- Ni2Ge (space group Pnma): DFT (PBEsol) density of states within about 0.4 eV of the Fermi level 0.469 states/eV per atom
- costibite CoSbS (space group Pmn21), neutral S-on-Sb antisite, 24-atom cell: r2SCAN meta-GGA density of states within about 0.4 eV of the Fermi level 0.255 states/eV per atom
- Ru2Al3 (space group I4/mmm), Ge substituting for Al (next to 9 Al and 5 Ru), 1-in-15 replacement: DFT-LDA density of states within about 0.4 eV of the Fermi level 0.299 states/eV per atom
- Co2ZrSi2 (space group I4/mmm), Fe substituting for Co, 10% Fe: DFT (PBEsol) density of states within about 0.4 eV of the Fermi level 0.577 states/eV per atom
- beta-tin Si: r2SCAN meta-GGA (remark: doubtful: the k-mesh, or the interpolation on it, may be too coarse) density of states within about 0.4 eV of the Fermi level 0.375 states/eV per atom
- HfZrSe2Te2 (space group P3m1): PBE+D3(BJ) density of states within about 0.4 eV of the Fermi level 0.238 states/eV per atom
- delta-MoN (space group P63mc), O substituting for N (site 2 of 2), 4.17% O: DFT-LDA density of states within about 0.4 eV of the Fermi level 0.386 states/eV per atom
- HfNbCrN3 (space group P3m1), S substituting for N (next to 3 Hf and 3 Nb), 1 in 12: LAK (remark: doubtful: the cells may differ in a second way, such as a distortion that only some of them made, so their differences needn't come from the stated change) density of states within about 0.4 eV of the Fermi level 0.269 states/eV per atom, spin polarisation near the Fermi level -17.28 %, net spin moment of the cell 8.865 μB, largest spin moment on one atom 2.720 μB
- InGaPSb (space group R3m): DFT (PBE) density of states within about 0.4 eV of the Fermi level 0.157 states/eV per atom
- Zr2CrB2 (space group P4/mbm), Hf substituting for Zr, 1 in 12: r2SCAN meta-GGA (remark: not the ground state) density of states within about 0.4 eV of the Fermi level 0.574 states/eV per atom, spin polarisation near the Fermi level -57.43 %, net spin moment of the cell 10.34 μB, largest spin moment on one atom 1.964 μB
- YCl, S substituting for Cl in a sheet, 5.56% S substitution: DFT (PBEsol) (remark: doubtful) density of states within about 0.4 eV of the Fermi level 1.082 states/eV per atom
- WC-type NbN, Ta substituting for Nb, 5.56% Ta substitution: DFT-LDA density of states within about 0.4 eV of the Fermi level 0.130 states/eV per atom